{"formula": "α-cristobalite SiO2(101) with 4.9 single silanols per nm²", "case": "etch step (*O)3Si(OH) + HBr(g) → (*O)3SiBr + H2O(g) (HBr replacing OH), 1.63 nm² cell", "xc": "transition-state theory on RPBE//r2SCAN+rVV10", "remark": "r2SCAN+rVV10 missed its lab check on barriers", "log10 of the rate of crossing the barrier in s⁻¹ (from the gas at 1 Torr, per free site, 25 °C)": -18.4, "log10 of the rate of crossing the barrier in s⁻¹ (from the gas at 1 Torr, per free site, 250 °C)": -9.5, "log10 of the rate of crossing the barrier in s⁻¹ (from the gas at 1 Torr, per free site, 600 °C)": -4.7}
{"formula": "Si0.5Ge0.5(100) 2×1 with a single F bonded to each dimer atom", "case": "etch step (*Ge)2GeF2 + HF(g) → (*Ge)GeF3 + *GeH (HF breaking the Ge-Ge back bond; once the site has reacted with 1 F2), 1.22 nm² surface cell", "xc": "transition-state theory on ωB97M-V//r2SCAN+rVV10 with a CCSD(T) cluster correction", "remark": "r2SCAN+rVV10 missed its lab check on barriers; one random arrangement of the alloy", "log10 of the rate of crossing the barrier in s⁻¹ (from the gas at 1 Torr, per free site, 25 °C)": -25.2, "log10 of the rate of crossing the barrier in s⁻¹ (from the gas at 1 Torr, per free site, 250 °C)": -13.1, "log10 of the rate of crossing the barrier in s⁻¹ (from the gas at 1 Torr, per free site, 600 °C)": -6.6, "log10 of the rate constant of crossing the barrier in s⁻¹ (from the adsorbed state, 25 °C)": -23.1, "log10 of the rate constant of crossing the barrier in s⁻¹ (from the adsorbed state, 250 °C)": -7.7, "log10 of the rate constant of crossing the barrier in s⁻¹ (from the adsorbed state, 600 °C)": 0.4}